First-principles data

## ZrHfC (001) surface (space group Imma, No. 74)
r2SCAN meta-GGA results
surface energy: 1.94 J/m2

## rock-salt YP (space group Fm-3m), (100) surface
r2SCAN meta-GGA results
surface energy: 0.81 J/m2